- HfSnTiSe6 [Cm]: rVV10 formation energy per atom -0.84 eV/atom
- Sr2SnS4 [Ama2, orthorhombic]: MACE-MPA-0 (machine-learned potential) formation energy per atom -1.41 eV/atom
- grumiplucite (HgBi2S4): PBEsol formation energy per atom -0.36 eV/atom
- ZrSn2S3Se3 [P3m1, trigonal]: rVV10 formation energy per atom -0.76 eV/atom
- K3TlF4 [Pm-3m]: r2SCAN+D3(BJ)-ATM formation energy per atom -2.68 eV/atom
- ScInN2 [Cmmm, orthorhombic]: r2SCAN formation energy per atom -1.03 eV/atom
- Ti3TaSe6Te2 [P2/m, monoclinic]: r2SCAN (remark: doubtful: it includes the strain energy of another functional's geometry) formation energy per atom -1.08 eV/atom
- Ca3Nb2O8 [C2/m]: vdW-DF-C09 (remark: doubtful: it relaxed to a cell whose proportions differ from the given one's by over 8%) formation energy per atom -3.13 eV/atom
- YCoZnAl2 [I4mm, tetragonal]: LDA formation energy per atom -0.45 eV/atom
- Sn4TiS4Se6 [P3m1, trigonal]: r2SCAN+D3(BJ) formation energy per atom -0.66 eV/atom
- LaAgZn2 [R3m, rhombohedral]: r2SCAN formation energy per atom -0.25 eV/atom
- ScZrCuZn [P4mm, tetragonal]: TM (remark: doubtful: it includes the strain energy of another functional's geometry) formation energy per atom -0.21 eV/atom
- TiTaP [Pmmn, orthorhombic]: PBEsol formation energy per atom -0.84 eV/atom
- ZrPtCu2 [P4/mmm, tetragonal]: BLYP formation energy per atom -0.35 eV/atom
- NiPbO3 [R-3, rhombohedral]: PBEsol formation energy per atom -0.91 eV/atom
- RbLi7O4 [P-43m]: HSE06 formation energy per atom -1.47 eV/atom